r2SCAN+rVV10 predicts that Mo2PrSi2C in P4/mmm has a bulk modulus of 182 GPa.

r2SCAN+U predicts that Zr2MnO6 in C2/m has a bulk modulus of 220 GPa.